Simulation summary

Calculations on Ge diffusion by exchange with a vacancy in Ni2Al3 (space group P-3m1) (starting from Ge_Ni + V_Ni, lowest-energy pair with Ge moved to the Al site) with r2SCAN yield a transition-state germanium magnetic moment of 0 μB, a transition-state relaxation volume of 10.1 Å3, a d_min(Ge-Ni) at the TS of 2.38 angstrom and a d_min(Ge-Al) at the TS of 2.61 angstrom.